First-principles data

formula & symmetry & system & theory & valence band maximum below the vacuum level [eV] & expt. \\
\hline
ordered Mg$_{0.5}$Zn$_{0.5}$O(11$\bar{2}$0) surface & P3m1, No. 156 & 8.2-Å-thick slab & DFT (PBE) & 5.75 & - \\
AlNbO$_{4}$(010) surface & Pnc2, No. 30 & 9.2-Å-thick slab & DFT-LDA & 7.48 & - \\
Ge$_{3}$Si$_{2}$Sn(010) surface & Imm2, No. 44 & d$_{slab}$ = 18.2 Å, hydrogen termination & HSE06@PBE & 4.44 & - \\
zinc-blende InP(110) surface & - & 6.2-Å-thick slab & DFT (PBEsol) & 5.21 & ionisation energy 5.69 eV (zincblende, (110) face, 300 K, photoemission) \\
cubic F$_{2}$Sr(311) surface & - & 5.3-Å-thick slab & DFT-LDA & 6.50 & F2Sr (Fm-3m): ionisation energy 10.96 eV (printed as work function, counted from valence band top) \\
ordered Mo$_{0.5}$W$_{0.5}$Se$_{2}$ & - & nanosheet & HSE06@PBE & 5.31 & - \\
LiAlH4 & P-43m & (110) surface, 5.7 Å film & DFT (PBEsol) & 6.99 & - \\
hexagonal Gd$_{2}$O$_{3}$(0001) surface & P$\bar{3}$m1, No. 164 & 17.5-Å-thick slab & HSE06+D3(BJ) & 6.96 & - \\